Relaxed structures from a DFT study of interstitial O at the P core of the 30° Shockley partial in InP (F-43m)

They can include metastable forms and reference structures, such as a clean host or a free molecule. Learned potentials proposed many of the starting structures, and made any amorphous part.

The defect in the perfect supercell (In288OP288, charge -2), relaxed in r2SCAN:
577
Lattice="21.7031 -20.4618 0 21.7031 20.4618 0 0 0 16.707" pbc="T T T"
In 21.699 -20.46 0.001
P 21.701 -17.902 0.001
In 24.112 -17.052 0.003
P 16.883 -14.478 0
P 24.112 -14.494 0.003
In 19.296 -13.633 0.001
In 26.523 -13.644 0.004
P 12.057 -11.07 0.001
P 19.296 -11.076 0.001
P 26.522 -11.086 0.005
In 14.47 -10.223 0.001
In 21.708 -10.227 0.002
In 28.933 -10.236 0.007
P 14.471 -7.666 0.001
P 21.711 -7.67 0.001
P 28.942 -7.677 0.005
In 9.644 -6.816 0.001
In 16.884 -6.819 0.002
In 24.123 -6.818 0.002
In 31.361 -6.838 0.013
P 9.644 -4.26 0.001
P 16.884 -4.262 0.002
P 24.123 -4.261 0.001
In 4.818 -3.409 0
In 12.057 -3.412 0.002
In 19.297 -3.412 0.002
In 26.535 -3.408 0
In 33.748 -3.336 0.022
P 4.818 -0.852 0.001
P 12.057 -0.856 0.002
P 19.296 -0.856 0.002
P 26.531 -0.85 0
P 33.752 -0.784 0.005
In 7.23 -0.005 0.002
In 14.47 -0.008 0.002
In 21.707 -0.001 0.001
In 28.941 0.007 0
In 36.174 0.037 0.004
P 14.47 2.548 0.004
P 7.23 2.551 0.002
P 21.705 2.557 0.001
P 28.938 2.566 0
P 36.172 2.59 0.001
In 9.644 3.396 0.004
In 16.884 3.395 0.004
In 24.116 3.412 0
In 31.341 3.44 0.005
In 38.588 3.428 0
P 9.643 5.952 0.004
P 16.886 5.95 0.007
P 24.114 5.97 0
P 31.345 5.994 0.001
In 12.059 6.791 0.009
In 19.293 6.814 0.003
In 26.525 6.825 -0.001
In 33.76 6.837 0.001
P 12.059 9.346 0.009
P 19.292 9.372 0.004
P 26.524 9.383 0
In 14.486 10.167 0.033
In 21.702 10.23 0.001
In 28.934 10.241 0
P 21.702 12.788 0.004
P 28.934 12.797 0.001
In 24.112 13.643 0.001
P 24.11 16.2 0
In 19.288 17.053 0.002
P 14.503 12.731 0.067
In 20.495 -17.049 2.089
P 20.497 -14.491 2.09
P 27.731 -14.496 2.091
In 15.675 -13.632 2.09
In 22.908 -13.64 2.091
P 15.676 -11.075 2.089
P 22.909 -11.083 2.091
P 30.143 -11.09 2.092
In 10.85 -10.221 2.089
In 18.089 -10.227 2.09
In 25.32 -10.231 2.093
P 10.851 -7.665 2.089
P 18.091 -7.67 2.09
P 25.324 -7.673 2.092
P 32.552 -7.688 2.105
In 13.264 -6.817 2.09
In 20.504 -6.821 2.09
In 27.735 -6.822 2.091
In 34.95 -6.817 2.108
P 6.025 -4.257 2.089
P 13.264 -4.261 2.09
P 20.504 -4.264 2.089
P 27.737 -4.263 2.09
P 34.96 -4.258 2.085
In 8.437 -3.409 2.09
In 15.677 -3.413 2.09
In 22.916 -3.411 2.089
In 30.152 -3.417 2.083
In 37.373 -3.408 2.085
P 1.202 -0.85 2.089
P 8.438 -0.853 2.09
P 15.677 -0.857 2.091
P 22.913 -0.853 2.088
P 30.147 -0.854 2.085
P 37.373 -0.847 2.084
In 3.613 0.001 2.089
In 10.851 -0.006 2.091
In 18.09 -0.007 2.09
In 25.324 0.001 2.087
In 32.545 0.036 2.096
In 39.785 0.004 2.087
P 18.09 2.549 2.092
P 3.615 2.558 2.09
P 10.851 2.55 2.092
P 25.321 2.56 2.087
P 32.548 2.589 2.092
P 39.787 2.563 2.088
In 6.027 3.408 2.09
In 13.265 3.395 2.094
In 20.499 3.407 2.09
In 27.731 3.416 2.087
In 34.964 3.429 2.091
P 13.266 5.951 2.098
P 20.499 5.965 2.091
P 27.73 5.974 2.087
P 34.965 5.985 2.09
In 8.44 6.814 2.091
In 15.681 6.791 2.1
In 22.909 6.822 2.088
In 30.138 6.837 2.09
P 15.689 9.345 2.116
P 22.907 9.38 2.09
P 30.14 9.393 2.089
In 10.854 10.214 2.093
In 18.09 10.23 2.092
In 25.318 10.235 2.088
P 18.084 12.79 2.093
P 25.318 12.792 2.09
In 20.497 13.643 2.093
In 27.727 13.648 2.088
P 20.495 16.202 2.091
In 22.906 17.054 2.09
In 21.699 -20.459 4.177
P 21.701 -17.901 4.177
In 24.113 -17.05 4.178
P 16.879 -14.489 4.177
P 24.115 -14.492 4.178
In 19.291 -13.638 4.178
In 26.526 -13.641 4.179
P 12.056 -11.073 4.177
P 19.293 -11.081 4.178
P 26.528 -11.084 4.18
In 14.47 -10.225 4.178
In 21.705 -10.23 4.18
In 28.94 -10.232 4.181
P 14.471 -7.669 4.178
P 21.708 -7.673 4.179
P 28.939 -7.674 4.182
In 9.644 -6.814 4.177
In 16.884 -6.821 4.178
In 24.119 -6.82 4.18
In 31.35 -6.821 4.191
P 9.645 -4.258 4.178
P 16.885 -4.265 4.178
P 24.12 -4.263 4.179
P 31.351 -4.263 4.179
P 38.579 -4.257 4.177
In 4.819 -3.406 4.178
In 12.058 -3.41 4.178
In 19.297 -3.416 4.178
In 26.532 -3.41 4.178
In 33.762 -3.407 4.179
P 12.058 -0.854 4.179
P 19.297 -0.86 4.176
P 26.528 -0.852 4.176
P 4.82 -0.849 4.178
P 33.759 -0.846 4.168
P 40.991 -0.849 4.176
In 7.232 0.001 4.178
In 14.471 -0.007 4.18
In 21.706 -0.003 4.176
In 28.939 0.001 4.172
In 36.17 0.006 4.175
P 14.472 2.549 4.182
P 7.234 2.558 4.179
P 21.706 2.555 4.176
P 28.936 2.561 4.174
P 36.169 2.565 4.175
In 9.646 3.408 4.179
In 16.885 3.398 4.182
In 24.115 3.412 4.175
In 31.341 3.431 4.179
In 38.581 3.415 4.176
P 9.647 5.965 4.18
P 16.888 5.954 4.188
P 24.115 5.969 4.176
P 31.344 5.987 4.177
In 12.059 6.814 4.182
In 19.295 6.819 4.179
In 26.524 6.827 4.175
In 33.758 6.833 4.178
P 12.06 9.372 4.184
P 19.293 9.378 4.181
P 26.524 9.384 4.176
In 14.468 10.231 4.184
In 21.703 10.233 4.179
In 28.932 10.246 4.173
P 14.468 12.791 4.188
P 21.701 12.791 4.181
P 28.934 12.801 4.176
In 16.878 13.647 4.182
In 24.112 13.645 4.178
P 24.111 16.202 4.178
In 19.288 17.055 4.178
In 20.496 -17.049 6.266
P 20.498 -14.491 6.266
P 27.733 -14.493 6.267
In 15.674 -13.636 6.265
In 22.909 -13.639 6.267
P 15.675 -11.078 6.266
P 22.912 -11.082 6.267
P 30.146 -11.084 6.269
In 10.85 -10.219 6.264
In 18.088 -10.229 6.266
In 25.324 -10.23 6.268
P 10.851 -7.664 6.265
P 18.09 -7.672 6.267
P 25.325 -7.672 6.269
P 32.559 -7.674 6.277
In 13.264 -6.817 6.265
In 20.503 -6.822 6.268
In 27.737 -6.82 6.272
In 34.971 -6.818 6.285
P 6.026 -4.256 6.266
P 13.265 -4.261 6.266
P 20.503 -4.265 6.267
P 27.737 -4.262 6.268
P 34.966 -4.258 6.27
In 8.438 -3.407 6.266
In 15.678 -3.415 6.266
In 22.914 -3.411 6.267
In 30.148 -3.407 6.269
In 37.377 -3.405 6.27
P 15.679 -0.859 6.266
P 22.911 -0.854 6.265
P 1.203 -0.85 6.265
P 8.439 -0.85 6.266
P 30.144 -0.848 6.262
P 37.374 -0.846 6.265
In 3.614 0.003 6.266
In 10.851 -0.001 6.267
In 18.092 -0.013 6.265
In 25.32 0.002 6.263
In 32.554 0.008 6.255
In 39.786 0.004 6.265
P 18.096 2.542 6.263
P 3.616 2.56 6.266
P 10.853 2.556 6.268
P 25.318 2.56 6.263
P 32.55 2.569 6.259
P 39.787 2.563 6.265
In 6.028 3.411 6.267
In 13.265 3.404 6.268
In 20.502 3.407 6.265
In 27.727 3.416 6.26
In 34.963 3.419 6.263
P 13.266 5.962 6.269
P 20.502 5.965 6.265
P 27.729 5.975 6.262
P 34.964 5.977 6.264
In 8.442 6.82 6.268
In 15.675 6.819 6.268
In 22.911 6.821 6.265
In 30.132 6.848 6.256
P 15.675 9.379 6.271
P 22.911 9.379 6.265
P 30.138 9.401 6.261
In 10.854 10.23 6.273
In 18.086 10.233 6.268
In 25.32 10.236 6.265
P 18.081 12.792 6.272
P 25.319 12.793 6.266
In 20.493 13.644 6.269
In 27.728 13.649 6.266
P 20.492 16.202 6.268
In 22.904 17.054 6.266
P 33.756 -0.841 8.344
In 28.932 0.007 8.347
P 28.934 2.567 8.347
In 16.887 3.388 8.347
In 31.331 3.456 8.323
P 16.894 5.941 8.338
P 31.34 6.006 8.34
In 33.759 6.838 8.348
In 21.7 -20.459 8.354
P 21.702 -17.901 8.354
In 24.113 -17.049 8.354
P 16.881 -14.487 8.353
P 24.116 -14.492 8.354
In 19.293 -13.637 8.354
In 26.527 -13.639 8.355
P 12.057 -11.068 8.351
P 19.294 -11.08 8.354
P 26.53 -11.082 8.357
In 14.47 -10.223 8.352
In 21.706 -10.229 8.355
In 28.942 -10.229 8.358
P 14.471 -7.667 8.354
P 21.71 -7.672 8.356
P 28.944 -7.672 8.361
In 9.644 -6.815 8.354
In 16.884 -6.819 8.355
In 24.122 -6.82 8.359
In 31.355 -6.816 8.365
P 9.645 -4.259 8.354
P 16.885 -4.263 8.355
P 24.12 -4.262 8.356
P 31.353 -4.258 8.36
P 38.577 -4.257 8.362
In 4.819 -3.406 8.354
In 12.058 -3.412 8.354
In 19.297 -3.414 8.356
In 26.531 -3.408 8.356
In 33.766 -3.407 8.363
P 12.058 -0.856 8.354
P 19.297 -0.858 8.355
P 4.82 -0.849 8.354
P 26.524 -0.85 8.351
P 40.991 -0.848 8.354
In 7.232 0.001 8.355
In 14.471 -0.009 8.353
In 21.707 -0.002 8.354
In 36.167 0.01 8.353
P 14.473 2.546 8.352
P 7.234 2.558 8.355
P 21.706 2.556 8.354
P 36.17 2.568 8.351
In 9.646 3.409 8.355
In 24.116 3.412 8.353
In 38.583 3.417 8.353
P 9.647 5.966 8.357
P 24.115 5.969 8.354
In 12.06 6.816 8.357
In 19.297 6.816 8.352
In 26.525 6.826 8.352
P 12.06 9.374 8.36
P 19.297 9.375 8.351
P 26.525 9.383 8.353
In 14.467 10.24 8.357
In 21.705 10.231 8.352
In 28.933 10.243 8.353
P 14.46 12.802 8.386
P 21.702 12.789 8.354
P 28.935 12.799 8.354
In 16.873 13.645 8.362
In 24.112 13.644 8.354
P 24.111 16.202 8.354
In 19.286 17.055 8.357
In 20.498 -17.047 10.442
P 20.499 -14.489 10.442
P 27.731 -14.495 10.443
In 15.678 -13.626 10.439
In 22.91 -13.638 10.442
P 15.678 -11.07 10.441
P 22.912 -11.081 10.443
P 30.146 -11.086 10.447
In 10.85 -10.221 10.441
In 18.091 -10.224 10.442
In 25.323 -10.228 10.444
P 10.851 -7.665 10.442
P 18.092 -7.668 10.443
P 25.331 -7.67 10.447
In 13.264 -6.817 10.442
In 20.504 -6.819 10.444
P 6.025 -4.259 10.442
P 13.265 -4.261 10.443
P 20.504 -4.263 10.444
P 27.738 -4.258 10.445
In 8.437 -3.41 10.442
In 15.678 -3.413 10.443
In 22.916 -3.409 10.445
P 1.202 -0.851 10.442
P 8.437 -0.854 10.442
P 15.678 -0.857 10.443
P 22.913 -0.852 10.443
P 30.14 -0.842 10.433
P 37.375 -0.842 10.443
In 3.613 0.001 10.443
In 10.85 -0.008 10.442
In 18.09 -0.007 10.443
In 25.324 0.003 10.443
In 39.787 0.006 10.443
In 32.516 0.099 10.373
P 10.85 2.547 10.441
P 18.09 2.549 10.442
P 3.615 2.559 10.442
P 25.322 2.561 10.441
P 32.537 2.639 10.411
P 39.789 2.565 10.442
In 6.027 3.409 10.443
In 13.263 3.391 10.44
In 20.5 3.407 10.442
In 27.732 3.417 10.438
In 34.966 3.44 10.432
P 13.266 5.945 10.438
P 20.499 5.964 10.442
P 27.731 5.975 10.44
P 34.967 5.995 10.437
In 8.44 6.817 10.445
In 15.687 6.768 10.425
In 22.909 6.821 10.442
In 30.138 6.838 10.438
P 15.702 9.315 10.398
P 22.908 9.379 10.442
P 30.14 9.394 10.441
In 18.092 10.225 10.44
In 25.318 10.234 10.442
P 18.085 12.785 10.445
P 25.318 12.791 10.442
In 20.494 13.641 10.442
In 27.728 13.646 10.442
P 20.493 16.199 10.443
In 22.904 17.053 10.443
P 32.56 -7.681 10.452
In 27.746 -6.818 10.455
In 34.956 -6.807 10.496
P 34.953 -4.239 10.471
In 30.149 -3.407 10.451
In 37.369 -3.403 10.453
In 10.857 10.22 10.453
In 33.705 -3.159 12.435
P 21.701 -17.903 12.53
In 24.112 -17.05 12.53
P 16.887 -14.469 12.529
P 24.114 -14.492 12.53
In 19.299 -13.628 12.53
In 26.526 -13.639 12.53
P 12.058 -11.068 12.53
P 19.298 -11.072 12.531
P 26.529 -11.08 12.531
In 14.471 -10.222 12.53
In 21.71 -10.225 12.532
In 28.94 -10.221 12.53
P 14.471 -7.666 12.531
P 21.712 -7.668 12.533
P 28.969 -7.659 12.539
In 9.644 -6.816 12.531
In 16.884 -6.818 12.532
In 24.124 -6.817 12.533
P 9.644 -4.26 12.531
P 16.884 -4.262 12.532
P 24.123 -4.259 12.533
P 38.571 -4.275 12.539
P 31.381 -4.239 12.534
In 4.818 -3.41 12.531
In 12.057 -3.412 12.531
In 19.297 -3.412 12.532
In 26.535 -3.406 12.535
P 4.817 -0.854 12.531
P 12.057 -0.856 12.531
P 19.297 -0.856 12.532
P 40.989 -0.855 12.531
P 26.532 -0.848 12.53
P 33.727 -0.643 12.471
In 7.229 -0.007 12.531
In 14.47 -0.009 12.531
In 21.707 -0.001 12.532
In 28.942 0.009 12.527
In 43.4 -0.001 12.53
In 36.184 0.059 12.518
P 7.228 2.549 12.531
P 14.47 2.547 12.531
P 21.706 2.557 12.531
P 28.938 2.568 12.528
P 36.179 2.609 12.524
In 9.642 3.392 12.53
In 16.884 3.395 12.532
In 24.116 3.412 12.53
In 31.342 3.44 12.524
In 38.594 3.439 12.528
P 9.639 5.946 12.531
P 16.884 5.951 12.531
P 24.115 5.97 12.53
P 31.345 5.995 12.528
In 12.054 6.783 12.527
In 19.292 6.813 12.53
In 26.525 6.825 12.53
In 33.76 6.838 12.528
P 12.057 9.335 12.532
P 19.292 9.371 12.531
P 26.524 9.383 12.53
In 14.499 10.105 12.485
In 21.702 10.23 12.531
In 28.934 10.241 12.53
P 14.521 12.64 12.477
P 21.701 12.788 12.53
P 28.935 12.797 12.53
In 16.882 13.623 12.545
In 24.112 13.642 12.53
P 24.11 16.199 12.531
In 19.279 17.044 12.531
In 31.4 -6.807 12.551
O 34.675 -5.403 14.114
P 34.914 -3.898 14.53
In 20.507 -17.036 14.619
P 20.503 -14.481 14.619
P 27.709 -14.518 14.621
In 15.678 -13.626 14.619
In 22.915 -13.634 14.62
P 15.678 -11.07 14.619
P 22.915 -11.077 14.62
P 30.09 -11.146 14.621
In 10.851 -10.221 14.619
In 18.091 -10.224 14.62
In 25.326 -10.226 14.62
P 32.48 -7.822 14.639
P 10.851 -7.665 14.619
P 18.091 -7.668 14.62
P 25.332 -7.669 14.621
In 34.964 -7.37 14.618
In 13.264 -6.817 14.62
In 20.504 -6.819 14.621
In 27.745 -6.817 14.62
P 6.025 -4.26 14.619
P 13.264 -4.261 14.62
P 20.504 -4.262 14.62
P 27.746 -4.258 14.621
In 8.437 -3.411 14.62
In 15.677 -3.413 14.62
In 22.915 -3.409 14.621
In 30.16 -3.404 14.619
In 37.402 -3.336 14.618
P 1.197 -0.855 14.619
P 8.437 -0.855 14.62
P 15.677 -0.857 14.62
P 22.914 -0.851 14.62
P 30.147 -0.842 14.618
P 37.387 -0.784 14.614
In 3.608 -0.006 14.619
In 10.85 -0.008 14.62
In 18.09 -0.007 14.62
In 25.325 0.003 14.619
In 39.803 0.034 14.617
In 32.54 0.059 14.622
P 3.605 2.549 14.62
P 10.85 2.548 14.62
P 18.09 2.549 14.621
P 25.323 2.561 14.618
P 32.547 2.609 14.62
P 39.799 2.587 14.617
In 6.016 3.391 14.62
In 13.263 3.393 14.621
In 20.499 3.407 14.62
In 27.733 3.417 14.618
In 34.966 3.438 14.618
P 13.263 5.948 14.622
P 20.498 5.965 14.62
P 27.731 5.975 14.618
P 34.967 5.993 14.618
In 8.417 6.769 14.621
In 15.679 6.79 14.625
In 22.908 6.821 14.619
In 30.139 6.838 14.618
P 15.678 9.345 14.626
P 22.907 9.379 14.62
P 30.141 9.393 14.618
In 10.795 10.106 14.624
In 18.085 10.214 14.621
In 25.318 10.234 14.619
P 18.094 12.773 14.624
P 25.317 12.791 14.619
In 20.502 13.64 14.621
In 27.728 13.646 14.619
P 20.491 16.197 14.62
In 22.902 17.05 14.619
P 31.363 -4.274 16.704
P 38.578 -4.258 16.701
P 40.99 -0.849 16.705
In 16.898 13.645 16.702
